Formula; Symmetry; Case; Functional; Remark; Result
aqueous cleavage of the Sn-O bond of Sn(OH)3-OZn(OH)(H2O)2 (a cluster model of an oxide of In, Ga, Zn or Sn, such as IGZO or ITO) by acid hydrolysis with H3O⁺; -; 3 further explicit waters, etchant at 1 mol/L, hydrolysis; LC-ωPBE-D3(BJ)/SMD//B3LYP-D4; "this method missed its lab check; the change with temperature is unreliable; the metal has fewer neighbors than in many solids, so may react far more easily than its film; the metal may hold too few waters; ωB97M-V's barriers on metals are below measured ones; forms with a further bridge, which can be much lower, were left out"; "log10 of the Eyring rate constant per bond (s⁻¹) at 80 °C and 1 M etchant 5.3; log10 of the Eyring rate constant per bond (s⁻¹) at 160 °C and 1 M etchant 6.5"
amorphous In-Ga-Zn oxide (In:Ga:Zn = 5:1:6); -; Zn atom (bonded to 4 O at 1.89 to 2.14 Å), defect-free, quenched sample 6; r2SCAN with semicore states; "such values missed their lab check; a learned potential made the glass"; ⁶⁷Zn quadrupole coupling constant (C_Q) -27.2 MHz
Ge–Ge bond-breaking reaction of N(CH3)4⁺/OH⁻ with GeH(GeH3)(OH)-GeH3, a cluster model for germanium, in water; -; 3 further explicit waters, etchant at 1 mol/L, its parts already together, associative path; r2SCAN-D4/SMD//B3LYP-D4; "this method missed its lab check; ωB97M-V's barriers for Ge and SiGe are far above those from measured etch rates"; "effective activation Gibbs energy at 25 °C (maximum rise above the lowest preceding minimum, reactants included) 67.3 kJ/mol; log10 of the Eyring rate constant per bond (s⁻¹) at 25 °C and 1 M preassociated etchant 1.0"
low quartz (silicon(IV) oxide); -; Ga(Si)–Ga(Si), charge -1, spin 1/2, about C1 symmetry, nucleus: Si with 4 O at 1.58 to 1.63 Å, 3.62 Å from the atom with the most spin; HSE06; the isotropic part lacks core polarization; "Fermi-contact hyperfine coupling a for silicon-29 1.12 MHz; anisotropic ²⁹Si hyperfine constant b (A∥ = a + 2b) -0.31 MHz"
(111) face of bare aluminum; -; ordered monolayer of the alcohol C4H10O (R-OH → RO* + ½ H2, R = butyl), 4.84 molecules per nm², 1 per cell; rev-vdW-DF2; "this kind of calculation missed its lab check; such tilts were far too large"; chain tilt angle from the surface normal 34 deg
polar orthorhombic hafnium(IV) oxide; Pca21, no. 29; Ta(Hf)–La(Hf), charge -3, spin 1/2, about C1 symmetry, nucleus: Hf with 7 O at 2.05 to 2.20 Å, 3.44 Å from the atom with the most spin; r2SCAN on HSE06 geometries; the electron may be partly the host's own; Voronoi atomic spin population ρ 0.009 electrons
fluorinated α-Al2O3(0001), with 10.2 F per nm²; -; ligand transfer F* + AlH(CH3)2 → H* + AlF(CH3)2, which hands H to a top Al atom (originally bonded to 2 O and 2 F), 1.37 nm² cell; r2SCAN+rVV10; "this method missed its lab check on barriers; a higher saddle may lie on the way; a lower path may exist; the saddle may be that of another motion; the starting site has a lower form"; "energy barrier from the adsorbed state 0.23 eV; transition-state energy relative to the separated reactants -1.60 eV; reverse barrier height referenced to the adsorbed products 0.61 eV; overall barrier including desorption (largest rise from any state to a later one) 1.98 eV"
(CH3)2NNH2(ads) → N(CH3)2(ads) + NH2(ads) on EtCp-precovered Rh(111) (1.9 (EtCp) per nm²); -; 1.57 nm² cell; RPBE//rev-vdW-DF2; any barrier to entering the layer is left out; transition-state energy referenced to the vapour-phase reactant 0.31 eV